Calculated properties

Formula & Space group & Functional & Formation energy [eV per atom] \\
\hline
Mn3TeO6 & R-3 & r2SCAN+U+rVV10 & -1.79 \\
cesium potassium lead fluoride (Cs2KPbF6) & Fm-3m & r2SCAN & -2.72 \\
indium aluminum phosphide (InAlP2) & Cm & r2SCANh & -0.58 \\
sodium thallium sulfide (NaTlS) & R-3m & r2SCAN+rVV10 & -0.82 \\